a-GaZnO (Ga:Zn = 2:1), O atom (bonded to 3 Ga; 3.14 Å from the defect) at interstitial H (charge -1; as a hydroxyl; nearest metals Ga at 2.3 Å, Zn at 2.4 Å, Ga at 2.5 Å, Ga at 2.5 Å and Zn at 2.7 Å) by LAK on r2SCAN geometries (remark: such values missed their lab check; a learned potential made the glass; metals trap two of the electrons; includes a lasting rearrangement of the glass) -> electric quadrupole coupling constant C_Q of the O-17 nucleus 5.07 MHz
TaN in P-6m2, #187, unsupported (0001) film with a thickness of 0.72 nm, made, 5 atomic layers, Ta-terminated on both sides, ordered F adlayer of 6.7 atoms/nm² on the top surface by PBEsol on rescaled r2SCAN geometries (remark: functionals differ widely on its moments) -> maximum atomic magnetic moment 0.00 Bohr magnetons
clean Mo(110) surface, band of the bend of SiH bonded to three Mo (the higher in wavenumber of 2 such; one mode per cell) at the reacting site after the step SiH4 → SiH3* + H*, 1.1 nm² surface cell by PBEsol (remark: such values missed their lab check in r2SCAN+rVV10; the product may have lower forms) -> harmonic frequency ω 616 1/cm
gas-phase SiH3⁺ formation via e⁻ + Mn(SiH3)(CO)5 → Mn(CO)5 + SiH3⁺ + 2e⁻ by ωB97M-V//ωB97X-D3(BJ) (remark: not checked against measurements) -> thermodynamic threshold energy at 0 K 10.67 eV
amorphous GeSe2 network, reaction Ge-Se + H2S → Ge-SH + H-Se of one molecule with one Ge-Se bond, single 2.4 Å bond picked for low TS energy, attacked Ge 4-fold coordinated by Se, leaving Se 2-fold coordinated by Ge, bond angle at that Se 81° by r2SCAN+rVV10 (remark: this method missed its lab check on reaction energies; a learned potential made the glass) -> reaction energy ΔE referenced to the isolated molecule and the bare glass, negative if favorable 0.08 eV
Ni(CH2CHCH2)2(ads) → Ni(CH2CHCH2)(CH2CHCH)(ads) + H(ads) on Si-terminated NiSi2(111) at an H precoverage of 7.8 nm⁻², supercell area of 1.15 nm² by harmonic transition-state theory on rev-vdW-DF2 (remark: this method missed its lab check on clean surfaces' barriers; the barrier may be too high, as the path starts above the reactants' lowest state; the layer rearranges into a higher form than its reference, and a lower one may exist; may be too fast, as any rise to the separated fragments isn't counted) -> base-10 logarithm of the reaction probability per incident gas molecule at 300 °C, if not blocked by the layer -6.0
amorphous form of Ga2O3, O atom (bonded to 2 Ga; 2.70 Å from the defect) at an O vacancy (charge 0; the missing O was bonded to 3 Ga; nearest metals Ga at 1.6 Å, Ga at 1.6 Å, Ga at 2.7 Å, Ga at 3.1 Å and Ga at 3.6 Å) by LAK on r2SCAN geometries (remark: such values missed their lab check; a learned potential made the glass) -> electric quadrupole coupling constant C_Q of the O-17 nucleus -5.12 MHz
OH-terminated α-cristobalite SiO2(101) with 4.9 single Si-OH groups per nm², band of the N-H stretch of NH bonded to Hf and N (one mode per cell) at the reacting site after the step O-HfCl3* + Me2NNH2 → O-HfCl2(NHNMe2)* + HCl (earlier: HfCl4 binds at O-H and loses Cl as HCl), 1.6 nm² surface cell by r2SCAN+rVV10 (remark: the product may have lower forms) -> mean bond length ⟨r⟩ of the stretching bonds 1.014 angstrom, Cartesian spring constant between the bonded atoms along the internuclear axis 41.3 eV/Å²
NiSi in Pnma, #62, MnP-type structure with b < a < c, equitriaxial tensile stress by r2SCAN (remark: not checked against measurements; not well converged with the k-mesh, so an early peak may not be real; in r2SCAN an instability sets in before the peak) -> σ_ideal in hydrostatic tension (true stress, first peak) 25.4 GPa, average linear strain (engineering) at peak stress 10 %, ratio of theoretical strength to triaxial modulus 3B 0.047
CdTe (F-43m) with P on 6.25% of the Te sites (9.0×10²⁰ cm⁻³), periodic array of neutral dopants, at the undoped r2SCAN+rVV10 lattice, no spin-orbit coupling by TASK on r2SCAN geometries (remark: not checked against measurements) -> rigid-band E_V − E_F of the undoped host at the same hole density 0.199 eV, rigid-band density of states at the Fermi level of the undoped host at the same hole concentration 7.1e+21 per eV per cm³
added Y atom in a-Ta50Si20N30, relaxed from the largest voids, site-averaged by r2SCAN (remark: this method missed its lab check; a learned potential made the glass; other atoms move most in some hops; some hops don't start from their lowest state; single hops understate the barrier to diffusion) -> E_m of the easiest single hop 2.19 eV
hexagonal La2O3(0001) with no adsorbates, etch step *La + *OH + HF(g) → *La-F + H2O(g) (HF turning OH into H2O; once the site has reacted with 1 HF), cell area 1.20 nm² by r2SCAN+rVV10 (remark: not checked against measurements; other bonds change too) -> reaction energy from separated reactants to separated products at the most favorable site found -0.81 eV
the reaction CH3N(CH3)CH2CH2NCH3* → CH3N(CH3)CH2CHNCH3* + H* on Al-terminated NiAl(100) by r2SCAN+rVV10//rev-vdW-DF2 (remark: the same calculation in rev-vdW-DF2 missed its lab check) -> forward activation barrier from the adsorbed reactant 0.95 eV
4H-SiC in P6_3mc, #186, defect pair of antisite Si on the C sublattice and a H interstitial defect, at the h site of C, total magnetic moment 1 μ_B for q = 0 and 0 μ_B for q = -1, metastable configuration for q = -1 by HISS (remark: one charge is never the lowest (negative U); such values missed their lab check) -> 0 K emission peak width (FWHM) for capture of a CBM electron by the 0 charge state 0.52 eV, full width at half maximum of the emission band at 0 K for hole capture at charge -1 0.53 eV
Si(100)-(2×1), with one H on each dimer atom, C atom (in C4H10O2Sb; bonded to 2 H, O and C; one of 2 alike) of the adsorbed product of the step Si-H* + Sb(OEt)3 → Si-Sb(OEt)2* + EtOH, coverage 0.85 per nm² by HSE06 ΔSCF on r2SCAN+rVV10 geometries (remark: its lab check passed, but had no case like this; the product may have lower forms; less sure, as electrons probably drifted into a level that the hole pulls down) -> binding energy E_b of the carbon 1s level with respect to the vacuum level of the surface without adsorbates (calibrated to one measured line) 290.53 eV
amorphous Ga-Zn oxide (Ga:Zn = 1:5), Zn atom (bonded to 5 O; 3.58 Å from the defect) at an O vacancy (charge 0; the missing O was bonded to 4 Zn; nearest metals Zn at 1.6 Å, Zn at 1.7 Å, Zn at 1.9 Å, Zn at 2.4 Å and Zn at 3.1 Å) by r2SCAN (remark: not checked against measurements; a learned potential made the glass; with the core hole its sign may differ) -> initial-state Zn 1s core-level shift (CLS) from the mean Zn binding energy in the defect-free film -0.15 eV, Zn 1s binding energy shift without final-state effects, relative to the same atom in the absence of the defect -0.32 eV